First-principles data

N replacing O, plus added F, near the interface of an amorphous HfO2 layer on amorphous In2O3, 0.6 Å into the amorphous In2O3 from interface 1 by TASK (remark: one site in one model; the glass itself may hold the carrier; the defect moves or rebonds away from this site; an unsure charge correction; its depth differs with its charge; the same calculation in HSE06 missed its lab check) → ε(+4/-2) − E_VBM, a-In2O3 1.56 eV
GaSb (F-43m) with Si on 1.56% of the Ga sites (2.7×10²⁰ cm⁻³), periodic array of neutral dopants, at the undoped r2SCAN+rVV10 lattice, no spin-orbit coupling by TASK on r²SCAN geometries (remark: not checked against measurements; the sampled k-points may miss some valleys) → Fermi level referenced to the CBM in the charged, jellium-compensated undoped cell with as many conduction electrons 0.427 eV
gas-phase dissociation Cr(CO)5(SMe2)⁺ → Cr(CO)4(SMe2)⁺ + CO by ωB97M-V//ωB97X-D3(BJ) (remark: not checked against measurements; far from the other functionals; the double hybrid and the other functionals disagree; a ground state's spin is unsure) → fragmentation energy at 0 K 1.22 eV
free-standing (-111) slab of monoclinic (P21/c) HfO2 with 6 cation layers, with 2 H2O taken up on each face, doped with 1 Si for Hf per 44 Å² cell, dopants in the second cation layer by PBEsol on r²SCAN+rVV10 geometries (remark: not checked against measurements; sensitive to the arrangement of H) → ΔE_vac(doped) − ΔE_vac(undoped) with ΔE_vac taken as dopant-side face minus far face -0.66 eV
a P vacancy near the interface of Al2O3 on In-terminated InP(001), 7.9 Å into the InP from interface 2, the lower cation-terminated (001) face of InP against Al2O3, at a site bonded to 4 In by TASK (remark: one site in one model; shallow levels aren't counted) → equilibrium charge state with EF = E_VBM of InP 1 e, q (EF at InP CBM) -1 e
a bilayer of MoSiGeN4 (N-Si-N-Mo-N-Ge-N from the bottom) on MoSiGeN4 (N-Ge-N-Mo-N-Si-N from the bottom) sliding from AbBcBbA BcCaCcB to AbBcBbA CaAbAaC stacking, sites lettered from the bottom, anions in capitals by HSE06-D3(BJ) on r²SCAN+rVV10 geometries (remark: not checked against measurements) → change in the electrostatic potential rise from the vacuum below to the vacuum above -317.6 mV, switchable out-of-plane polarization P_2D (half the absolute change in dipole per area) 1.406 pC/m
amorphous-phase GeSe2, one Ne atom, at one cell's bottleneck, in a ring of 10 Ge and 10 Se atoms, centred 2.5 Å from the nearest atom of the undisturbed glass, closest contact Ne to Se 2.78 Å by r²SCAN+rVV10 (remark: not checked against measurements; a learned potential made the glass) → overall permeation barrier along the optimal minimum-energy path (MEP) through the glass, referenced to the isolated gas species 0.20 eV, overall diffusion barrier along the optimal minimum-energy path (MEP) through the glass, referenced to the lowest-energy site 0.32 eV, ΔZPE (permeation barrier) 0.02 eV
free-standing (-111) slab of monoclinic (P21/c) HfO2 with 6 cation layers, with 2 H2O taken up on each face per 44 Å² cell by one-shot HSE06 on r²SCAN+rVV10 orbitals and geometries (remark: not checked against measurements; sensitive to the arrangement of H; the k-mesh can miss a band edge) → χ (bulk CBM, two-surface average) 1.49 eV
amorphous In-Ga-O with In:Ga = 3:1, interstitial H (charge -1) by DFT (r2SCAN) (remark: not checked against measurements; a learned potential made the glass; with the core hole its sign may differ; some sites may ionize in a larger cell; some sites aren't minima in HSE06; some sites include a lasting rearrangement of the glass; most sites probably have a lower form) → O 1s initial-state core-level shift, 1σ across 34 sites, per-site mean over O within 4 Å of the defect, relative to the same atoms without the defect 0.08 eV
MgO(111) after hydroxylation, with a bridging OH density of 13.1 nm⁻², etch step *Mg + *OH + HF(g) → *Mg-F + H2O(g) (HF turning OH into H2O), 0.91 nm² cell by HSE06-D3(BJ)//r²SCAN+rVV10 (remark: not checked against measurements; the saddle may be that of another motion) → E(TS) − E(adsorbed reactants) 1.16 eV, transition state energy ETS referenced to the free reactants 0.31 eV, reverse barrier from the adsorbed products 1.79 eV
hydroxylated α-quartz SiO2(0001) (9.7 geminal silanols/nm²), etch step (*O)2SiCl2 + HCl(g) + H2O(g) → (*O)SiCl3 + *OH + H2O(g) (HCl breaking the Si-O back bond, with H2O as the proton's relay), 1.44 nm² cell by HSE06-D3(BJ)//r²SCAN+rVV10 (remark: not checked against measurements; a proton is already shared or passed in the adsorbed state) → coadsorption energy E_coads of both reactant molecules (negative = bound) -0.95 eV
HCl-adsorbed a-InGaZnO4 (6.0 HCl/nm², initially bare surface), removal of one surface atom as GaCl3(g), 1.16 nm² cell by RPBE//r²SCAN+rVV10 (remark: not checked against measurements; a rebuilt layer, which a real surface needn't reach; an upper bound; one patch of a glass that a learned potential made) → removal energy of the most easily removed site found, with surface species providing any ligands 1.28 eV